- rhombohedral Nb3WO6 (R3, no. 146): GGA-PBEsol formation energy -2.09 eV per atom